Simulation summary

r2SCAN predicts that hcp Sn(112̄0) surface (film thickness 8.4 Å) has a workfunction of 4.06 eV. As measured, Sn (β (white), I41/amd) has a work function of 4.42 eV (photoelectric).
v2-sregTM predicts that the (101) surface of Sc3ZrPd2 (space group P4/mmm) (12.6 Å film) has a workfunction of 3.88 eV.
v2-sregTM predicts that the (100) surface of Ca3Pt2Au (space group Cmmm) (9.8 Å film) has a workfunction of 2.90 eV.
r2SCAN-L predicts that a sheet of TaMo3Se8 (space group Pm) (2 layers) has a workfunction of 5.36 eV.
LDA gives LiFeN(100) surface (space group Pmn2₁) (film thickness 5.7 Å) a workfunction of 3.43 eV.
PBEsol gives a (110) film of Fe₄Ir (~9 Å thick ({310} of the parent cubic lattice), outermost Fe replaced by Ru) a workfunction of 4.54 eV.
r2SCAN gives Pt₃Pd₂(110) surface (space group I4/mmm) (film thickness 3.9 Å) a workfunction of 5.55 eV.
r2SCAN+SOC predicts that MoSi₂(001) surface (space group Pnma) (film thickness 8.4 Å) has a workfunction of 3.73 eV. As measured, MoSi2 (I4/mmm) has a work function of 4.73 eV.
PBEsol+SOC gives Ti₄CoZn₃(110) surface (space group P4/mmm) (film thickness 4.3 Å) a workfunction of 4.38 eV.
r2SCAN+D3(BJ) predicts that CaZr₄Zn₅(110) surface (space group P4/mmm) (film thickness 9.5 Å) has a workfunction of 3.87 eV.
LDA gives Ti₄Fe(100) surface (space group I4/m) (film thickness 14.1 Å) a workfunction of 3.70 eV.
HSE06 gives La₂GaTe(112̄0) surface (space group R3̄m) (film thickness 8.6 Å) a workfunction of 2.51 eV.